When silver magnesium tin telluride (Ag2MgSnTe4) (I-42m) is calculated with r2SCAN+rVV10, the shear modulus is 12 GPa and the Young's modulus is 33 GPa.
We ran r2SCAN meta-GGA on ruthenium rhenium oxide (RuRe2O6) (P42/mnm) and found that its shear modulus is 119 GPa and its Young's modulus is 316 GPa.